Calculated properties

binary-encounter-Bethe (BEB) theory on Hartree-Fock orbitals with an ωB97M-V threshold run on gaseous PbI4, name: lead tetraiodide (remark: not checked against measurements; too low, as an outer core shell is left out) finished: total electron-impact ionization cross section at 10 eV = 0.571 Å², total electron-impact ionization cross section at 12 eV = 3.64 Å², total electron-impact ionization cross section at 15 eV = 8.99 Å², total electron-impact ionization cross section at 20 eV = 15.6 Å², total electron-impact ionization cross section at 30 eV = 22.4 Å², total electron-impact ionization cross section at 50 eV = 25.7 Å²
PBEsol at r2SCAN's lattice run on beta-Si3N4, Si–H complex (Si_N–H_i), charge 0, C1 but nearly Cs symmetry finished: bond length H-Si (at the defect) = 1.497 Å
PBEsol ΔSCF on HSE06 geometries run on SiO2 on (11-20) 4H-SiC, O atom (bonded to 3 Si at 1.81 to 1.85 Å; 4.5 Å from the defect's centre; 0.5 Å into the amorphous SiO2 from the interface) at an O vacancy (charge +1; spin moment 1 μB; 0.6 Å into the amorphous SiO2 from the interface) in a stack (remark: atoms' shifts narrowly missed their lab check; one small model of the interface) finished: initial-state part of the O 1s shift (relative to the same atom without the defect) = 2.34 eV, final-state (screening) part of the O 1s shift (relative to the same atom without the defect) = -0.33 eV
r2SCAN+rVV10 on rev-vdW-DF2 geometries run on bare (100)-oriented copper surface, ordered monolayer of the phosphonic acid C12H27O3P (R-PO(OH)2 → RPO3H* + ½ H2, R = dodecyl), 4.51 molecules per nm², 2 per cell (remark: this kind of calculation missed its lab check; such changes were mostly too negative) finished: change in work function on coating = -0.85 eV
rev-vdW-DF2 run on Ru(0001) with no preadsorbed species, band of the antisymmetric deformation of CH3 bonded to Si (mixed with the antisymmetric deformation of CH3 bonded to Ru and Si; 2 modes per cell) at the reacting site before the step Cl* + SiMe3* → SiMe3Cl (earlier: SiMe3Cl dissociates at its bond to Cl), 1.0 nm² cell (remark: such values missed their lab check in r2SCAN+rVV10) finished: harmonic wavenumber (intensity-weighted mean) = 1395 cm-1
r2SCAN+rVV10 run on unsupported (100) thin film of brookite-phase TiO2 with 6 cation layers, indexed on a 9.2 × 5.4 × 5.1 Å cell, at -2% biaxial strain, bare (remark: not checked against measurements; these methods wrongly put other TiO2 phases below rutile) finished: energy relative to the bulk rutile (P42/mnm) phase without strain = 434.5 meV per cation, energy of the equally strained crystal that it was cut from relative to the bulk rutile (P42/mnm) phase without strain = 7 meV per cation
DD-PBE0 on HSE06 geometries run on Si, B–Si complex (B_Si–Si_i), charge 0, spin 1/2, about Cs symmetry, nucleus: Si with 4 Si at 2.35 to 2.36 Å, 5.61 Å from the atom with the most spin, mean of 2 alike (remark: this charge is never the stable one; the isotropic part lacks core polarization) finished: isotropic ²⁹Si hyperfine coupling a = -23.2 MHz, axial ²⁹Si hyperfine coupling b (A∥ = a + 2b) = -2.20 MHz
r2SCAN ΔSCF on r2SCAN+rVV10 geometries run on α-Al2O3 with a fluorinated (0001) facet carrying bridging fluorine at an areal density of 15.3 nm⁻² (remark: its lab check passed, but had no case like this) finished: core-level O 1s binding energy (interior line, about 3 Å deep, from the vacuum level, calibrated to one measured line) = 538.25 eV
RPBE//rev-vdW-DF2 run on CH2OH adsorbed on Rh(111) precovered with 6.0 Cl per nm², 1.01 nm² cell (remark: the same calculation in rev-vdW-DF2 missed its lab check on clean surfaces) finished: formation energy (against CH4(g), H2O(g) and H2(g)) = 1.89 eV, change in adsorption energy from the clean surface (positive if weaker) = 0.14 eV
HSE06 run on interstitial F in non-crystalline In-Zn oxide of metal ratio In:Zn = 2:1, at a site where it rests at charge -1 as a fluoride ion, with F bonded to Zn at 2.01 Å, In at 2.24 Å, Fermi level at the conduction band minimum, against ½F2 (remark: a learned potential made the glass; not checked against measurements; one site in one model) finished: formation energy (charge -1) = -3.37 eV
PBEsol ΔSCF on r2SCAN+rVV10 geometries run on bare NiAl(110), O atom (in C5CrO5; bonded to C; one of 4 alike) of reacted Cr(CO)6 (split into C5CrO5 (on Al and Ni) and CO (on Ni)), coverage 1.08 per nm² (remark: not checked against measurements; other products may be lower) finished: core-level O 1s binding-energy shift (relative to O bonded to C in gaseous Cr(CO)6, after adding the adsorbate-free surface's work function) = -3.13 eV
optB88-vdW//r2SCAN+rVV10 run on clean TiN(100), reaction RuCp2 → C10H9Ru* + H* (by C-H scission, on the surface's metal atoms; RuCp2 = bis(cyclopentadienyl)ruthenium) at a full inhibitor layer of aniline (bound by aniline → C6H6N* + ½ H2; 4.5 per nm²), 1.78 nm² cell (remark: not checked against measurements; from a constrained structure, not a true saddle; its electronic state is in doubt) finished: activation barrier (from the adsorbed state) = 3.82 eV
r2SCAN+rVV10//rev-vdW-DF2 run on cyclo[CH2CH2CH2CHCH] adsorbed on Si-terminated IrSi(011) (axes b < a < c) (remark: the same calculation in rev-vdW-DF2 missed its lab check on binding energies) finished: harmonic free energy of adsorption at 10 Pa (200 °C) = -0.05 eV, harmonic free energy of adsorption at 10 Pa (300 °C) = 0.24 eV, harmonic free energy of adsorption at 10 Pa (400 °C) = 0.52 eV
r2SCAN+rVV10 run on bare (110)-oriented molybdenum surface, surface Mo atom (bonded to 10 Mo, and to Cl of the adsorbate; level with the adsorbate-free surface's top heavy atom; one of 8 alike) beside the adsorbed product of the step MoCl3* → MoCl2* + Cl* (earlier: MoCl5 dissociates at its bond to Cl, then the fragment gives Cl to the face), coverage 0.89 per nm² (remark: the product may have lower forms) finished: shortest bond length Mo-Mo = 2.65 Å, longest bond length Mo-Mo = 3.15 Å, bond length Mo-Cl (to the adsorbate) = 2.58 Å
HSE06 run on 4H-SiC, Ge–H complex (Ge_Si–H_i), 4H polytype, charge 0, spin 1/2, on the quasi-cubic site of Si, about Cs symmetry, nucleus: C with 3 Si at 1.87 to 1.90 Å, 1 Ge at 1.96 Å and 1 H at 2.11 Å, 2.11 Å from the atom with the most spin, mean of 2 alike (remark: this charge is never the stable one) finished: isotropic ¹³C hyperfine coupling a = 21.1 MHz, axial ¹³C hyperfine coupling b (A∥ = a + 2b) = 3.82 MHz, net spin on the atom (in its Voronoi cell) = 0.035 electrons, net s spin on the atom (in its PAW sphere) = 0.004 electrons, net p spin on the atom (in its PAW sphere) = 0.017 electrons
r2SCAN-D4//PBE0-D3(BJ) run on the gas-phase reaction Mo(OtBu)6 → Mo(OtBu)5 + OtBu (remark: not checked against measurements) finished: bond dissociation enthalpy at 298 K = 220.8 kJ/mol
PBE0-D3(BJ)/SMD//B3LYP-D4 run on the aqueous cleavage of the Si-O bond of Si(OH)2F-OSiH3 (a cluster model of SiO2) by water (helped by NH4⁺), 3 further explicit waters, etchant at 1 mol/L, associative path (remark: this method missed its lab check; in ωB97M-V/SMD it lies below a neighboring minimum, so is no barrier from that side) finished: Gibbs energy of the second transition state relative to the separated reactants (H transfer, 25 °C) = 47.0 kJ/mol, Gibbs energy of the third transition state relative to the separated reactants (H transfer, 25 °C) = 52.2 kJ/mol
ωB97X-D3(BJ) run on gaseous PdO⁻, doublet, anion of: palladium monoxide finished: zero-point energy = 0.035 eV, harmonic wavenumber = 563 cm-1
HSE06//r2SCAN+rVV10 run on a single Co adatom on bare α-quartz SiO2(0001), closed by siloxane bridges (remark: the same calculation in r2SCAN+rVV10 missed its lab check on barriers) finished: hopping diffusion barrier in the easiest direction = 0.092 eV, hopping diffusion barrier in the second easiest direction = 0.093 eV
ωB97M-V//ωB97X-D3(BJ) run on gas-phase dissociation n-C3F7OCH3 → CH3OCF2CFCF3 + F, parent molecule: heptafluoropropyl methyl ether (remark: not checked against measurements) finished: bond dissociation energy at 0 K = 5.01 eV
detailed balance with unit sticking on rev-vdW-DF2 run on SiH2I2 adsorbed on the TiSi2 (131) facet terminated by silicon and titanium (C54 structure, a axis shortest, c axis longest) (remark: this method missed its lab check on binding energies; an adsorbate has partly split; some starts fell apart, so it may be short-lived) finished: log10 of the desorption rate constant in s⁻¹ (200 °C) = -6.8, log10 of the desorption rate constant in s⁻¹ (300 °C) = -2.7, log10 of the desorption rate constant in s⁻¹ (400 °C) = 0.1
scalar-relativistic PBE0 run on an isolated pair of neutral Tc and Tl atoms, lowest electronic state found, spin-unrestricted (remark: unlike r2SCAN's) finished: net number of unpaired spins (0.5 Å apart) = 0.00, net number of unpaired spins (1.1 Å apart) = 0.00, net number of unpaired spins (1.5 Å apart) = 0.00
RPBE//r2SCAN+rVV10 run on W(110) with 8.0 F per nm² on its terrace, etch step *WOF + *F → WOF2(g) (the W is an adatom, and takes F from the terrace), 1.13 nm² cell (remark: not checked against measurements; a higher saddle may lie on the way; a structure isn't fully relaxed; its electronic state is in doubt; other bonds change too; the open-shell product is less sure; the saddle may be that of another motion) finished: overall barrier (largest rise from any state to a later one, desorption included) = 2.71 eV
ωB97M-V/SMD//B3LYP-D4 run on reaction of H3O⁺(aq) with the Ga2O3 model cluster GaF2(H2O)-OGa(OH)2(H2O) that hydrolyzes the Ga–O bond, 3 further explicit waters, etchant at 1 mol/L, hydrolysis (remark: this method missed its lab check; includes the metal's uptake of water; the metal may hold too few waters; forms with a further bridge, which can be much lower, were left out) finished: Gibbs energy of the reactant complex relative to the separated reactants (25 °C) = -29.0 kJ/mol, Gibbs energy of the transition state relative to the separated reactants (Ga-O breaks, 25 °C) = 12.8 kJ/mol, Gibbs energy of the product complex relative to the separated reactants (25 °C) = -1.4 kJ/mol
LC-ωPBE-D3(BJ)/SMD//B3LYP-D4 run on the aqueous cleavage of the Si-N bond of Si(OH)3-NH2 (a cluster model of silicon nitride) by water, 6 further explicit waters, in pure water, associative path (remark: this method missed its lab check; in ωB97M-V/SMD it lies below a neighboring minimum, so is no barrier from that side) finished: Gibbs energy of the second transition state relative to the separated reactants (H transfer, 25 °C) = 42.2 kJ/mol, Gibbs energy of the third transition state relative to the separated reactants (2 H transfers, 25 °C) = 37.6 kJ/mol
ωB97X-D3(BJ) run on gaseous SiH2FBr⁺, doublet, cation of: bromofluorosilane finished: largest F-Si-H angle = 115 degrees, H-Si-H angle = 122 degrees
r2SCAN+rVV10//rev-vdW-DF2 run on Rh(CO)2 adsorbed on the Al/Rh-terminated RhAl(110) surface (remark: the same calculation in rev-vdW-DF2 missed its lab check) finished: formation energy (against Rh(s), CH4(g), H2O(g) and H2(g)) = 2.59 eV
rev-vdW-DF2 with spin-orbit coupling run on antiparallel bilayer HfSe2 with AbC AcB stacking, under a vertical pressure of 1 GPa, sites lettered from the bottom, anions in capitals (remark: not checked against measurements) finished: mean electrostatic potential at the upper layer's atoms minus the lower's = 75.9 mV
ωB97M-V/SMD//B3LYP-D4 with no outer waters run on aqueous conversion of [Ta(C2H3O2)(OH)5]⁻ (octahedral, singlet, ligand bound by 1 carboxyl O) to [TaO(C2H3O2)(OH)3]⁻ (octahedral, singlet, ligand bound by 2 carboxyl O), balanced by liquid water; ligand, in any protonation state: acetate (remark: not checked against measurements) finished: standard Gibbs energy change at 25 °C = -5.2 kJ/mol
PBE0-D3(BJ)//ωB97X-D3(BJ) run on the gas-phase dissociation TiOF → TiF + O (remark: not checked against measurements) finished: bond dissociation energy at 0 K = 6.55 eV
scalar-relativistic ωB97M-V run on neutral O atom interacting with a neutral I atom in vacuum, lowest electronic state found, head-on collision, by centre-of-mass energy (remark: not checked against measurements) finished: distance of closest approach (at 1 eV) = 1.506 Å, distance of closest approach (at 3 eV) = 1.445 Å, distance of closest approach (at 10 eV) = 1.321 Å, distance of closest approach (at 30 eV) = 1.156 Å, distance of closest approach (at 100 eV) = 0.932 Å, distance of closest approach (at 300 eV) = 0.695 Å
r2SCAN+rVV10 with HSE06 band edges run on GeAsSe (Pnna, no. 52), P interstitial defect (P_i), in the growth that favours it most, with chemical potentials relative to the elements of 0 eV for P (remark: a lower state may be missing; the defect may not keep this charge in a larger cell; not checked against measurements) finished: formation energy with Fermi level at valence band top (charge -2) = 5.49 eV